Simulation summary

Q: What does DFT (PBEsol) give for the (0 0 1) GeNiRuSi surface in P2_1, no. 4 (9.3 Å thick)?
A: The WF is 4.54 eV.

Q: What does DFT (PBEsol) give for the (11-20) surface of CoPt2Pd in R-3m (4.1 Å film)?
A: The WF is 4.99 eV.

Task: estimate the DFT (PBEsol) result for the (101) surface of MnPd4Al5 in P4/mmm (11.8 Å film).
Answer: DOS near EF (about ±0.2 eV) 0.456 states/eV per atom, spin polarisation near the Fermi level -19.83 % and largest local magnetic moment (spin contribution) 2.801 Bohr magnetons

Task: estimate the r2SCAN meta-GGA result for the (1 1 0) surface of Ba-Sc-Zn compound BaScZn2 in P4/mmm, no. 123 (7.5 Å thick).
Answer: surface energy σ 0.69 J/m²

Q: What does r2SCAN meta-GGA give for a bromine dopant on a sulfur site (Br_S) (site 2 of 3) in platinum tantalum sulfide PtTa2S6 in C2/m, no. 12 (1 of 18 replaced) (remark: doubtful: it includes the strain energy of another functional's geometry)?
A: The energy of substitution is 0.46 eV.

Task: estimate the SG4 result for the (1 0 0) surface of titanium copper antimonide TiCuSb in I4/mmm, no. 139 (11.6 Å thick).
Answer: DOS near EF (about ±0.2 eV) 0.638 states/eV per atom

Q: What does SevenNet-0 (machine-learned potential) give for the (1 1 0) ordered Fe2Ga0.5Al2.5 surface in P4/mmm, no. 123 (4.1 Å thick)?
A: The surface energy σ is 1.62 J/m².

Q: What does HISS give for a two-dimensional crystal of germanium monoxide (GeO) in Pmn2_1, no. 31 (2 monolayers)?
A: The theoretical energy gap is 3.11 eV.

Task: estimate the r2SCAN meta-GGA result for the (1 0 0) surface of Fe-Co compound Fe4Co3 in I4/mmm, no. 139 (5.6 Å thick).
Answer: theoretical energy gap 0.00 eV

Task: estimate the DFT (PBEsol) result for a neutral strontium monovacancy (V_Sr) in strontium hafnate (SrHfO3) in R-3c, no. 167 (periodic cell with 30 atoms).
Answer: total spin magnetic moment of the cell 1.998 Bohr magnetons

Task: estimate the r2SCAN meta-GGA result for Al substituting for Ga in Rh7Ga in Fm-3m (1 in 4).
Answer: energy of substitution -0.84 eV

Task: estimate the TASK result for the zirconium arsenide Zr3As2 in Pnma, no. 62.
Answer: DOS near EF (about ±0.4 eV) 0.462 states/eV per atom